rhombohedral GaAl3Mg2O8 (space group #166) was studied in SG4 (remark: doubtful), where its hole mass (harmonic mean over directions) equals 2.175 m_e.
Within rVV10, a sheet of YBr3 (space group R-3) (3 layers) is found to have a hole mass (harmonic mean over directions) of 4.044 m_e.